First-principles data

Task: estimate the r2SCAN result for Tb2Au2In (P4/mbm).
Answer: electrons per atom (filled shells, In 5p) 2.4 and band centre from the Fermi level (filled shells, In 5p) -2.26 eV

Q: What does r2SCAN give for YNi6Ga6 (Immm)?
A: The electrons per atom (filled shells, Y 4d) is 2.4, the band centre from the Fermi level (filled shells, Y 4d) is -3.13 eV, the electrons per atom (filled shells, Ni 3d) is 8.8, the band centre from the Fermi level (filled shells, Ni 3d) is -2.11 eV, the electrons per atom (filled shells, Ga 4s) is 1.1 and the band centre from the Fermi level (filled shells, Ga 4s) is -6.82 eV.

Q: What does r2SCAN give for LaCoSn2 (Cmcm)?
A: The electrons per atom (filled shells, Sn 5s) is 1.4, the band centre from the Fermi level (filled shells, Sn 5s) is -7.48 eV, the electrons per atom (filled shells, Sn 5p) is 2.7 and the band centre from the Fermi level (filled shells, Sn 5p) is -2.71 eV.

Q: What does r²SCAN+U give for TlCrMoF6 (C2/c, monoclinic)?
A: The electrons per atom (filled shells, Mo 4d) is 3.9, the band centre from the valence band top (filled shells, Mo 4d) is -4.07 eV, the electrons per atom (filled shells, F 2p) is 5.6 and the band centre from the valence band top (filled shells, F 2p) is -6.08 eV.

Q: What does r²SCAN+rVV10 give for C24H34Cl4N2O4Ti (P-1, triclinic)?
A: The electrons per atom (filled shells, C 2p) is 2.8, the band centre from the valence band top (filled shells, C 2p) is -4.89 eV, the electrons per atom (filled shells, O 2p) is 4.5, the band centre from the valence band top (filled shells, O 2p) is -3.85 eV, the electrons per atom (filled shells, Cl 3p) is 5.5 and the band centre from the valence band top (filled shells, Cl 3p) is -1.82 eV.

Q: What does r2SCAN give for CeV2O6(IO3) (Pbcm, orthorhombic)?
A: The electrons per atom (filled shells, Ce 5d) is 1.1, the band centre from the valence band top (filled shells, Ce 5d) is -5.53 eV, the electrons per atom (filled shells, Ce 4f) is 1.1, the band centre from the valence band top (filled shells, Ce 4f) is -0.52 eV, the electrons per atom (filled shells, V 3d) is 2.9 and the band centre from the valence band top (filled shells, V 3d) is -5.73 eV.

Q: What does r²SCAN+rVV10 give for NbW2Se2S4 (R3m)?
A: The electrons per atom (filled shells, S 3p) is 4.3 and the band centre from the Fermi level (filled shells, S 3p) is -4.23 eV.

Q: What does r2SCAN give for Rh2TiAl (Fm-3m, cubic)?
A: The electrons per atom (filled shells, Rh 4d) is 8.4, the band centre from the Fermi level (filled shells, Rh 4d) is -3.69 eV, the electrons per atom (filled shells, Ti 3d) is 2.7, the band centre from the Fermi level (filled shells, Ti 3d) is -3.31 eV, the electrons per atom (filled shells, Al 3p) is 2.3 and the band centre from the Fermi level (filled shells, Al 3p) is -4.20 eV.

Task: estimate the r2SCAN result for Pd4AuSn (C2/m, monoclinic).
Answer: electrons per atom (filled shells, Sn 5p) 2.5 and band centre from the Fermi level (filled shells, Sn 5p) -4.29 eV

Task: estimate the r2SCAN result for K5Pr4Si4O16F (I-4, tetragonal).
Answer: electrons per atom (filled shells, O 2p) 5.1, band centre from the valence band top (filled shells, O 2p) -1.74 eV, electrons per atom (filled shells, F 2p) 5.6 and band centre from the valence band top (filled shells, F 2p) -2.99 eV

Q: What does r2SCAN give for Au2MnSn (P4/mmm, tetragonal)?
A: The electrons per atom (filled shells, Au 5d) is 9.7, the band centre from the Fermi level (filled shells, Au 5d) is -5.07 eV, the electrons per atom (filled shells, Mn 3d) is 5.5, the band centre from the Fermi level (filled shells, Mn 3d) is -3.67 eV, the electrons per atom (filled shells, Sn 5s) is 1.7 and the band centre from the Fermi level (filled shells, Sn 5s) is -7.03 eV.

Q: What does r2SCAN give for Hf4Ru3Cu (Pmmm, orthorhombic)?
A: The electrons per atom (filled shells, Hf 5d) is 2.9, the band centre from the Fermi level (filled shells, Hf 5d) is -2.76 eV, the electrons per atom (filled shells, Ru 4d) is 7.4, the band centre from the Fermi level (filled shells, Ru 4d) is -2.75 eV, the electrons per atom (filled shells, Cu 3d) is 9.6 and the band centre from the Fermi level (filled shells, Cu 3d) is -3.41 eV.